DFT results

compound, space group, case, method, CH₃ adsorption energy (RPBE) [eV]
rhombohedral Ba₃Ir₂O₉ (barium iridium oxide), R3̄m, "(112̄0)-oriented surface, slab: large", RPBE, 0.07
tetragonal ThNi₂Ge₂ (thorium nickel germanide), I4/mmm, "(100)-oriented surface, slab: large", RPBE, 0.38